Simulation summary

TaNbO5 (I4mm) by r2SCAN (remark: doubtful: it includes the strain energy of another functional's geometry) → heat of formation -2.8 eV per atom
MoRuN2 (No. 156) by revPBE (remark: doubtful: it includes the strain energy of another functional's geometry) → heat of formation 0.1 eV per atom
InCu2Sb (No. 187) by r2SCAN (remark: doubtful: it includes the strain energy of another functional's geometry) → heat of formation 0.0 eV per atom
Mg2PBr (No. 156) by PET-MAD-S 1.6 (machine-learned potential) → heat of formation -1.2 eV per atom